Computed values

PBEsol predicts that CdK2O2 (I4/mmm, no. 139) has a softest optical mode frequency at q = 0 (negative if unstable) of 80.52 cm⁻¹.